- Sc5Pt4Ga (P4/mmm, No. 123), mercury incorporated on the gallium sublattice (HgGa), 1/4 substitution: N12 N(E) within ~0.4 eV of EF 0.675 states/eV per atom
- Au2Cu (P-62m, No. 189), (10-10) surface, 13.0 Å thin film: vdW-DF3-opt1 (remark: doubtful: it includes the strain energy of another functional's geometry) surface formation energy 1.31 J/m2
- Ba2LaO3, slab model of the (001) surface, slab thickness of about 12 Å, indexed in the ordered cell, Ba atoms nearest the surface replaced with Sr: MS-B86bl WF 2.75 eV
- cubic CdSe (F-43m, No. 216), (110) surface, 8.6 Å thin film: PBEsol calculated minimum direct energy gap 1.352 eV; vs measured: bulk CdSe (zincblende, F-43m): band gap 1.7 eV (300 K)